First-principles data

Within transition-state theory with Eckart tunneling on PW6B95-D3(BJ)//ωB97X-D3(BJ), the gas-phase reaction HfCpCl3 + B(OH)(OSiH3)2 → Hf(OB(OSiH3)2)CpCl2 + HCl (second reactant: a molecular model of boron's hydroxyl; surface modeled: silica) (remark: not checked against measurements) is found to have a log10 rate constant (cm3 molecule-1 s-1, 100 °C, high-P limit) of -19.9, a log10 rate constant (cm3 molecule-1 s-1, 200 °C, high-P limit) of -19.2, a log10 rate constant (cm3 molecule-1 s-1, 300 °C, high-P limit) of -18.7 and a log10 rate constant (cm3 molecule-1 s-1, 400 °C, high-P limit) of -18.3.
Within transition-state theory with Eckart tunneling on PW6B95-D3(BJ)//ωB97X-D3(BJ), the gas-phase reaction MoF6 + SiH(NH2)3 → MoHF5 + SiF(NH2)3 (second reactant: a molecular model of a hydride on nitride; surface modeled: silicon nitride) (remark: not checked against measurements) is found to have a log10 rate constant (cm3 molecule-1 s-1, 100 °C, high-P limit) of -17.5, a log10 rate constant (cm3 molecule-1 s-1, 200 °C, high-P limit) of -17.0, a log10 rate constant (cm3 molecule-1 s-1, 300 °C, high-P limit) of -16.5 and a log10 rate constant (cm3 molecule-1 s-1, 400 °C, high-P limit) of -16.2.
the gas-phase reaction Si(OCH3)3(CH2CH2CH3) + SiF(OSiH3)3 → SiF(OCH3)2(CH2CH2CH3) + Si(OCH3)(OSiH3)3 (second reactant: a molecular model of a fluoride; surface modeled: silica) was studied in transition-state theory with Eckart tunneling on r2SCAN-D4//ωB97X-D3(BJ) (remark: not checked against measurements; part of the path wasn't followed, so the barrier may be higher), where its log10 rate constant (cm3 molecule-1 s-1, 100 °C, high-P limit) equals -26.9, its log10 rate constant (cm3 molecule-1 s-1, 200 °C, high-P limit) equals -25.0, its log10 rate constant (cm3 molecule-1 s-1, 300 °C, high-P limit) equals -23.7 and its log10 rate constant (cm3 molecule-1 s-1, 400 °C, high-P limit) equals -22.7.
the reaction Ni(CH2CHCH2)2(g) + SiH4(g) → Ni(CH2CHCH2)(SiH3)(g) + CH3CHCH2(g) was studied in transition-state theory with Eckart tunneling on CCSD(T)//ωB97X-D3(BJ) (remark: not checked against measurements; a large T1 diagnostic; its basis overbinds saddles with such heavy atoms, so the barrier is probably too low), where its log10 rate constant (cm3 molecule-1 s-1, 100 °C, high-P limit) equals -23.0, its log10 rate constant (cm3 molecule-1 s-1, 200 °C, high-P limit) equals -19.7, its log10 rate constant (cm3 molecule-1 s-1, 300 °C, high-P limit) equals -18.2 and its log10 rate constant (cm3 molecule-1 s-1, 400 °C, high-P limit) equals -17.3.
Within transition-state theory with Eckart tunneling on PW6B95-D3(BJ)//ωB97X-D3(BJ), the ligand redistribution SiCl4(g) + AlH(CH3)2(g) → SiHCl3(g) + Al(CH3)2Cl(g) (remark: not checked against measurements; overstated, as the saddle lies below the reactants) is found to have a log10 rate constant (cm3 molecule-1 s-1, 100 °C, high-P limit) of -14.2, a log10 rate constant (cm3 molecule-1 s-1, 200 °C, high-P limit) of -14.3, a log10 rate constant (cm3 molecule-1 s-1, 300 °C, high-P limit) of -14.3 and a log10 rate constant (cm3 molecule-1 s-1, 400 °C, high-P limit) of -14.3.
the gas-phase reaction MoCl5 + Si(OOH)(OSiH3)3 → Mo(OOSi(OSiH3)3)Cl4 + HCl (second reactant: a molecular model of a hydroperoxide; surface modeled: silica) was studied in transition-state theory with Eckart tunneling on PW6B95-D3(BJ)//ωB97X-D3(BJ) (remark: not checked against measurements; another of the model's groups binds in the highest saddle, which may lie too low), where its log10 rate constant (cm3 molecule-1 s-1, 100 °C, high-P limit) equals -18.1, its log10 rate constant (cm3 molecule-1 s-1, 200 °C, high-P limit) equals -17.9, its log10 rate constant (cm3 molecule-1 s-1, 300 °C, high-P limit) equals -17.8 and its log10 rate constant (cm3 molecule-1 s-1, 400 °C, high-P limit) equals -17.7.
the reaction CuCl(g) + SiH2Cl2(g) → Cu(SiHCl2)(g) + HCl(g) was studied in transition-state theory with Eckart tunneling on r2SCAN-D4//ωB97X-D3(BJ) (remark: not checked against measurements), where its log10 rate constant (cm3 molecule-1 s-1, 100 °C, high-P limit) equals -16.4, its log10 rate constant (cm3 molecule-1 s-1, 200 °C, high-P limit) equals -15.6, its log10 rate constant (cm3 molecule-1 s-1, 300 °C, high-P limit) equals -15.0 and its log10 rate constant (cm3 molecule-1 s-1, 400 °C, high-P limit) equals -14.6.
Within transition-state theory with Eckart tunneling on PW6B95-D3(BJ)//ωB97X-D3(BJ), the gas-phase silylation TiF4 + SiHCl3 → Ti(SiCl3)F3 + HF (remark: not checked against measurements) is found to have a log10 rate constant (cm3 molecule-1 s-1, 100 °C, high-P limit) of -43.9, a log10 rate constant (cm3 molecule-1 s-1, 200 °C, high-P limit) of -37.7, a log10 rate constant (cm3 molecule-1 s-1, 300 °C, high-P limit) of -33.5 and a log10 rate constant (cm3 molecule-1 s-1, 400 °C, high-P limit) of -30.6.
the gas-phase oxidative addition Ru(acac)2(CO) + NH3 → RuH(acac)2(NH2)(CO) (acac: acetylacetonate) was studied in transition-state theory with Eckart tunneling on PW6B95-D3(BJ)//ωB97X-D3(BJ) (remark: the same calculation in ωB97M-V missed its lab check on rates; may be far slower at low pressure; the pair may be trapped as a complex), where its log10 rate constant (cm3 molecule-1 s-1, 100 °C, high-P limit) equals -42.5, its log10 rate constant (cm3 molecule-1 s-1, 200 °C, high-P limit) equals -36.3, its log10 rate constant (cm3 molecule-1 s-1, 300 °C, high-P limit) equals -32.2 and its log10 rate constant (cm3 molecule-1 s-1, 400 °C, high-P limit) equals -29.3.
Within transition-state theory with Eckart tunneling on PBE0-D3(BJ)//ωB97X-D3(BJ), the ligand redistribution MoOCl4(g) + SiH2I2(g) → MoOCl3I(g) + SiH2ClI(g) (remark: not checked against measurements) is found to have a log10 rate constant (cm3 molecule-1 s-1, 100 °C, high-P limit) of -24.5, a log10 rate constant (cm3 molecule-1 s-1, 200 °C, high-P limit) of -22.6, a log10 rate constant (cm3 molecule-1 s-1, 300 °C, high-P limit) of -21.3 and a log10 rate constant (cm3 molecule-1 s-1, 400 °C, high-P limit) of -20.4.
Within transition-state theory with Eckart tunneling on PBE0-D3(BJ)//ωB97X-D3(BJ), the gas-phase ligand exchange MoOCl3 + Si2H6 → MoH(O)Cl2 + SiH3SiH2Cl (remark: not checked against measurements) is found to have a log10 rate constant (cm3 molecule-1 s-1, 100 °C, high-P limit) of -21.6, a log10 rate constant (cm3 molecule-1 s-1, 200 °C, high-P limit) of -20.2, a log10 rate constant (cm3 molecule-1 s-1, 300 °C, high-P limit) of -19.2 and a log10 rate constant (cm3 molecule-1 s-1, 400 °C, high-P limit) of -18.5.
the gas-phase ligand exchange Mo(CH2CHCH2)Cp(CO)2 + AlH3 → MoH(CH2CHCH2)(CO)2 + AlH2Cp was studied in transition-state theory with Eckart tunneling on PW6B95-D3(BJ)//ωB97X-D3(BJ) (remark: not checked against measurements; in ωB97M-V at 300 °C it's limited by the products' separation, so only an upper bound), where its log10 rate constant (cm3 molecule-1 s-1, 100 °C, high-P limit) equals -34.0, its log10 rate constant (cm3 molecule-1 s-1, 200 °C, high-P limit) equals -28.1, its log10 rate constant (cm3 molecule-1 s-1, 300 °C, high-P limit) equals -24.2 and its log10 rate constant (cm3 molecule-1 s-1, 400 °C, high-P limit) equals -21.5.
the gas-phase reaction CH3C(O)OH + SiF(OSiH3)3 → HF + Si(OSiH3)3(OC(O)(CH3)) (second reactant: a molecular model of a fluoride; surface modeled: silica) was studied in transition-state theory with Eckart tunneling on ωB97M-V//ωB97X-D3(BJ) (remark: not checked against measurements), where its log10 rate constant (cm3 molecule-1 s-1, 100 °C, high-P limit) equals -23.1, its log10 rate constant (cm3 molecule-1 s-1, 200 °C, high-P limit) equals -21.6, its log10 rate constant (cm3 molecule-1 s-1, 300 °C, high-P limit) equals -20.6 and its log10 rate constant (cm3 molecule-1 s-1, 400 °C, high-P limit) equals -19.8.
Within transition-state theory with Eckart tunneling on PBE0-D3(BJ)//ωB97X-D3(BJ), the gas-phase protolysis MoCp(CO)2(NO) + HI → MoI(CO)2(NO) + CpH (remark: the same calculation in ωB97M-V missed its lab check on rates) is found to have a log10 rate constant (cm3 molecule-1 s-1, 100 °C, high-P limit) of -25.9, a log10 rate constant (cm3 molecule-1 s-1, 200 °C, high-P limit) of -23.5, a log10 rate constant (cm3 molecule-1 s-1, 300 °C, high-P limit) of -21.8 and a log10 rate constant (cm3 molecule-1 s-1, 400 °C, high-P limit) of -20.6.
the ligand redistribution Nb(CH3O)5(g) + Si2H6(g) → NbH(CH3O)4(g) + CH3OSiH2SiH3(g) was studied in transition-state theory with Eckart tunneling on PW6B95-D3(BJ)//ωB97X-D3(BJ) (remark: not checked against measurements), where its log10 rate constant (cm3 molecule-1 s-1, 100 °C, high-P limit) equals -19.2, its log10 rate constant (cm3 molecule-1 s-1, 200 °C, high-P limit) equals -18.5, its log10 rate constant (cm3 molecule-1 s-1, 300 °C, high-P limit) equals -18.0 and its log10 rate constant (cm3 molecule-1 s-1, 400 °C, high-P limit) equals -17.6.
Within transition-state theory with Eckart tunneling on ωB97M-V//ωB97X-D3(BJ), the gas-phase oxidative addition Rh(acac)(cod) + Si2H6 → Rh(SiH3)2(acac)(cod) (acac: acetylacetonate, cod: 1,5-cyclooctadiene) (remark: this method missed its lab check on rates; may be far slower at low pressure) is found to have a log10 rate constant (cm3 molecule-1 s-1, 100 °C, high-P limit) of -21.8, a log10 rate constant (cm3 molecule-1 s-1, 200 °C, high-P limit) of -20.4, a log10 rate constant (cm3 molecule-1 s-1, 300 °C, high-P limit) of -19.5 and a log10 rate constant (cm3 molecule-1 s-1, 400 °C, high-P limit) of -18.8.
the gas-phase reaction C6H5NH2 + Si(OCH3)(OSiH3)3 → Si(OH)(OSiH3)3 + C6H5NHCH3 (second reactant: a molecular model of a methoxy group; surface modeled: silica) was studied in transition-state theory with Eckart tunneling on r2SCAN-D4//ωB97X-D3(BJ) (remark: not checked against measurements), where its log10 rate constant (cm3 molecule-1 s-1, 100 °C, high-P limit) equals -51.1, its log10 rate constant (cm3 molecule-1 s-1, 200 °C, high-P limit) equals -43.9, its log10 rate constant (cm3 molecule-1 s-1, 300 °C, high-P limit) equals -39.1 and its log10 rate constant (cm3 molecule-1 s-1, 400 °C, high-P limit) equals -35.7.
the gas-phase reaction Ru(dmbd)(CO)2 + SiH3NHSiH3 → RuH(N(SiH3)2)(dmbd)(CO)2 (second reactant: a molecular model of an imide bridge; surface modeled: silicon nitride; dmbd: 2,3-dimethylbutadiene) was studied in transition-state theory with Eckart tunneling on PW6B95-D3(BJ)//ωB97X-D3(BJ) (remark: not checked against measurements), where its log10 rate constant (cm3 molecule-1 s-1, 100 °C, high-P limit) equals -25.6, its log10 rate constant (cm3 molecule-1 s-1, 200 °C, high-P limit) equals -23.7, its log10 rate constant (cm3 molecule-1 s-1, 300 °C, high-P limit) equals -22.5 and its log10 rate constant (cm3 molecule-1 s-1, 400 °C, high-P limit) equals -21.5.
Within transition-state theory with Eckart tunneling on ωB97M-V//ωB97X-D3(BJ), the formation of SiHI2 and H2 from SiH2I2 and a free H atom via gas-phase abstraction is found to have a log10 rate constant (cm3 molecule-1 s-1, 100 °C, high-P limit) of -11.8, a log10 rate constant (cm3 molecule-1 s-1, 200 °C, high-P limit) of -11.4, a log10 rate constant (cm3 molecule-1 s-1, 300 °C, high-P limit) of -11.1 and a log10 rate constant (cm3 molecule-1 s-1, 400 °C, high-P limit) of -10.9.
Within transition-state theory with Eckart tunneling on r2SCAN-D4//ωB97X-D3(BJ), the gas-phase protolysis Rh(CH2CHCH2)3 + H2O2 → Rh(CH2CHCH2)2(OOH) + CH3CHCH2 (remark: the same calculation in ωB97M-V missed its lab check on rates) is found to have a log10 rate constant (cm3 molecule-1 s-1, 100 °C, high-P limit) of -17.3, a log10 rate constant (cm3 molecule-1 s-1, 200 °C, high-P limit) of -16.8, a log10 rate constant (cm3 molecule-1 s-1, 300 °C, high-P limit) of -16.4 and a log10 rate constant (cm3 molecule-1 s-1, 400 °C, high-P limit) of -16.1.
the formation of MoF5 and HF from MoF6 and a free H atom via gas-phase abstraction was studied in transition-state theory with Eckart tunneling on ωB97M-V//ωB97X-D3(BJ) (remark: not checked against measurements), where its log10 rate constant (cm3 molecule-1 s-1, 100 °C, high-P limit) equals -14.2, its log10 rate constant (cm3 molecule-1 s-1, 200 °C, high-P limit) equals -13.3, its log10 rate constant (cm3 molecule-1 s-1, 300 °C, high-P limit) equals -12.6 and its log10 rate constant (cm3 molecule-1 s-1, 400 °C, high-P limit) equals -12.1.
Within transition-state theory with Eckart tunneling on CCSD(T)//ωB97X-D3(BJ), vapor-phase NH3 addition to OsO4 producing OsO3(NH2)(OH) (remark: not checked against measurements; may be far slower at low pressure; its basis overbinds saddles with such heavy atoms, so the barrier is probably too low) is found to have a log10 rate constant (cm3 molecule-1 s-1, 100 °C, high-P limit) of -29.9, a log10 rate constant (cm3 molecule-1 s-1, 200 °C, high-P limit) of -26.4, a log10 rate constant (cm3 molecule-1 s-1, 300 °C, high-P limit) of -24.0 and a log10 rate constant (cm3 molecule-1 s-1, 400 °C, high-P limit) of -22.3.
Within transition-state theory with Eckart tunneling on ωB97M-V//ωB97X-D3(BJ), the gas-phase reaction MoH2Cp2 + Si(OH)2(OSiH3)2 → MoH(OSi(OH)(OSiH3)2)Cp2 + H2 (second reactant: a molecular model of a geminal silanol; surface modeled: silica) (remark: not checked against measurements) is found to have a log10 rate constant (cm3 molecule-1 s-1, 100 °C, high-P limit) of -37.5, a log10 rate constant (cm3 molecule-1 s-1, 200 °C, high-P limit) of -33.0, a log10 rate constant (cm3 molecule-1 s-1, 300 °C, high-P limit) of -30.0 and a log10 rate constant (cm3 molecule-1 s-1, 400 °C, high-P limit) of -27.9.
the gas-phase reaction CH3CH2SH + Si(NH2)4 → NH3 + Si(NH2)3(SCH2CH3) (second reactant: a molecular model of an amino group; surface modeled: silicon nitride) was studied in transition-state theory with Eckart tunneling on CCSD(T)//ωB97X-D3(BJ) (remark: not checked against measurements; part of the path wasn't followed, so the barrier may be higher), where its log10 rate constant (cm3 molecule-1 s-1, 100 °C, high-P limit) equals -26.9, its log10 rate constant (cm3 molecule-1 s-1, 200 °C, high-P limit) equals -24.4, its log10 rate constant (cm3 molecule-1 s-1, 300 °C, high-P limit) equals -22.7 and its log10 rate constant (cm3 molecule-1 s-1, 400 °C, high-P limit) equals -21.5.
the gas-phase protolysis WH2Cp2 + HCOOH → WH2(HCOO)Cp + CpH was studied in transition-state theory with Eckart tunneling on PBE0-D3(BJ)//ωB97X-D3(BJ) (remark: the same calculation in ωB97M-V missed its lab check on rates), where its log10 rate constant (cm3 molecule-1 s-1, 100 °C, high-P limit) equals -32.9, its log10 rate constant (cm3 molecule-1 s-1, 200 °C, high-P limit) equals -29.0, its log10 rate constant (cm3 molecule-1 s-1, 300 °C, high-P limit) equals -26.5 and its log10 rate constant (cm3 molecule-1 s-1, 400 °C, high-P limit) equals -24.6.
Within transition-state theory with Eckart tunneling on PW6B95-D3(BJ)//ωB97X-D3(BJ), the gas-phase abstraction In(CH3)3 + Cl → In(CH2)(CH3)2 + HCl (remark: overstated, as the saddle lies below the reactants; the pair may be trapped as a complex) is found to have a log10 rate constant (cm3 molecule-1 s-1, 100 °C, high-P limit) of -9.4, a log10 rate constant (cm3 molecule-1 s-1, 200 °C, high-P limit) of -9.5, a log10 rate constant (cm3 molecule-1 s-1, 300 °C, high-P limit) of -9.7 and a log10 rate constant (cm3 molecule-1 s-1, 400 °C, high-P limit) of -9.9.
Within transition-state theory with Eckart tunneling on r2SCAN-D4//ωB97X-D3(BJ), the gas-phase reaction HfI4 + Si(OH)(OSiH3)3 → Hf(OSi(OSiH3)3)I3 + HI (second reactant: a molecular model of a lone silanol; surface modeled: silica) (remark: not checked against measurements; another of the model's groups binds in the highest saddle, which may lie too low; overstated, as the saddle lies below the reactants) is found to have a log10 rate constant (cm3 molecule-1 s-1, 100 °C, high-P limit) of -16.8, a log10 rate constant (cm3 molecule-1 s-1, 200 °C, high-P limit) of -16.9, a log10 rate constant (cm3 molecule-1 s-1, 300 °C, high-P limit) of -16.9 and a log10 rate constant (cm3 molecule-1 s-1, 400 °C, high-P limit) of -16.9.
the ligand redistribution IrF6(g) + SiCl4(g) → IrClF5(g) + SiCl3F(g) was studied in transition-state theory with Eckart tunneling on PW6B95-D3(BJ)//ωB97X-D3(BJ) (remark: not checked against measurements; strong spin-orbit coupling is left out), where its log10 rate constant (cm3 molecule-1 s-1, 100 °C, high-P limit) equals -25.8, its log10 rate constant (cm3 molecule-1 s-1, 200 °C, high-P limit) equals -23.1, its log10 rate constant (cm3 molecule-1 s-1, 300 °C, high-P limit) equals -21.4 and its log10 rate constant (cm3 molecule-1 s-1, 400 °C, high-P limit) equals -20.1.
Within transition-state theory with Eckart tunneling on r2SCAN-D4//ωB97X-D3(BJ), the gas-phase reaction SiCl(CH3)3 + SiH(NH2)3 → SiH(CH3)3 + SiCl(NH2)3 (second reactant: a molecular model of a hydride on nitride; surface modeled: silicon nitride) (remark: not checked against measurements) is found to have a log10 rate constant (cm3 molecule-1 s-1, 100 °C, high-P limit) of -34.5, a log10 rate constant (cm3 molecule-1 s-1, 200 °C, high-P limit) of -30.4, a log10 rate constant (cm3 molecule-1 s-1, 300 °C, high-P limit) of -27.7 and a log10 rate constant (cm3 molecule-1 s-1, 400 °C, high-P limit) of -25.9.
Within transition-state theory with Eckart tunneling on r2SCAN-D4//ωB97X-D3(BJ), the gas-phase reaction WCl5 + HOSiH2OSiH2OH → W(OSiH2OSiH2OH)Cl4 + HCl (path: proton relay through the neighboring OH; second reactant: a molecular model of a pair of neighbouring silanols; surface modeled: silica) (remark: not checked against measurements; the direct proton transfer may be lower; overstated, as the saddle lies below the reactants; strong spin-orbit coupling is left out) is found to have a log10 rate constant (cm3 molecule-1 s-1, 100 °C, high-P limit) of -12.1, a log10 rate constant (cm3 molecule-1 s-1, 200 °C, high-P limit) of -13.1, a log10 rate constant (cm3 molecule-1 s-1, 300 °C, high-P limit) of -13.7 and a log10 rate constant (cm3 molecule-1 s-1, 400 °C, high-P limit) of -14.1.
Within transition-state theory with Eckart tunneling on r2SCAN-D4//ωB97X-D3(BJ), the gas-phase silylation Ir(EtCp)(cod) + SiH4 → Ir(SiH3)(cod) + EtCpH (EtCpH: 1-ethylcyclopentadiene, cod: 1,5-cyclooctadiene) (remark: not checked against measurements) is found to have a log10 rate constant (cm3 molecule-1 s-1, 100 °C, high-P limit) of -32.3, a log10 rate constant (cm3 molecule-1 s-1, 200 °C, high-P limit) of -26.8, a log10 rate constant (cm3 molecule-1 s-1, 300 °C, high-P limit) of -23.9 and a log10 rate constant (cm3 molecule-1 s-1, 400 °C, high-P limit) of -22.3.
the gas-phase reaction HfCp2Cl2 + SiH3NHSiH3 → Hf(N(SiH3)2)CpCl2 + CpH (second reactant: a molecular model of an imide bridge; surface modeled: silicon nitride) was studied in transition-state theory with Eckart tunneling on PW6B95-D3(BJ)//ωB97X-D3(BJ) (remark: not checked against measurements), where its log10 rate constant (cm3 molecule-1 s-1, 100 °C, high-P limit) equals -33.4, its log10 rate constant (cm3 molecule-1 s-1, 200 °C, high-P limit) equals -29.9, its log10 rate constant (cm3 molecule-1 s-1, 300 °C, high-P limit) equals -27.5 and its log10 rate constant (cm3 molecule-1 s-1, 400 °C, high-P limit) equals -25.8.